Crystal  Case  Theory  Remark  Thermochemical threshold energy at 0 K [eV]
gas-phase dissociative electron attachment e⁻ + n-C6H14 → CH3CHCH2CH2CH2CH3 + H⁻  parent molecule: hexane  B2GP-PLYP-D3(BJ)//ωB97X-D3(BJ)  not checked against measurements  3.57
gas-phase reaction e + Ti(SiCl3)Cl3 → Ti(SiCl3)Cl2 + Cl⁺ + 2e  -  PBE0-D3(BJ)//ωB97X-D3(BJ)  not checked against measurements  16.66
gas-phase S⁺ formation via e⁻ + AsS → As + S⁺ + 2e⁻  -  r2SCAN-D4//ωB97X-D3(BJ)  not checked against measurements  14.48
gas-phase dissociative ionization e⁻ + GaHMe → GaMe⁺ + H + 2 e⁻  -  B2GP-PLYP-D3(BJ)//ωB97X-D3(BJ)  not checked against measurements  9.30